First-principles data

r²SCAN with semicore states gives an O atom (bonded to 1 In, 2 Ga and 1 Zn at 1.92 to 2.15 Å) in a-InGaZnO4 (cooling rate 270 K/ps) (defect-free quenched configuration #4) (remark: such values missed their lab check; a learned potential made the glass) a nuclear quadrupole coupling constant C_Q of ¹⁷O of -1.32 MHz.